{"compound": "Cd2SnGeAs4", "space_group": "C2", "method": "LAK", "theoretical bandgap [eV]": 0.4}
{"compound": "ordered In0.5Al0.5Sb", "space_group": "F-43m", "method": "TPSS", "theoretical bandgap [eV]": 0.7}